First-principles data

At the r2SCAN level, a freestanding 1.09 nm thick membrane with (112) surface orientation, made of tetragonal NbP (niobium phosphide) (I4_1md, no. 109) (10 atomic layers, unlike faces with the top one Nb-terminated, with 3.4 Cl atoms/nm² adsorbed in an ordered layer on the top face) (remark: magnetic here, unlike the bulk, perhaps spuriously; functionals differ widely on its moments) shows a largest atomic magnetic moment of 0.44 μB, a lowest atomic magnetic moment (negative if opposed to the largest) of -0.02 μB and a net sum of the atomic magnetic moments (per 21-atom cell) of 0.72 μB. At the PBEsol on r2SCAN geometries level, Ge diffusion via vacancies in hexagonal ZrB2 (zirconium diboride) (P6/mmm, no. 191) (on Zr's site, paired with a vacancy of Zr) (remark: not checked against measurements; activation energies built on it missed their lab check) shows a migration barrier (within the (001) plane) of 4.59 eV, a upper bound on the migration barrier (in all three dimensions) of 8.46 eV and a top of the highest hop in which the guest moves (above the lowest guest-vacancy pair) of 4.59 eV. According to r2SCAN+rVV10//rev-vdW-DF2, CHC(O)CHCC* → CHCCHCC* + O* on Al/Ru-terminated RuAl(110) (remark: not checked against measurements; the slab's lower magnetic state isn't used) has a reaction energy (each species adsorbed separately) of -1.04 eV. According to r2SCAN+rVV10, antipolar orthorhombic (Pbca) HfO2 doped with 6.25 cat.% Sr, charge-compensated by oxygen vacancies on 3.12% of the O sites (clamped to the polar phase's (001) plane at +2% biaxial strain, in its own lowest orientation, one quasi-random Hf30Sr2O62 cell) has a volume per cation site of 34.09 Å³ and a mean in-plane stress (positive if tensile) of 5.3 GPa.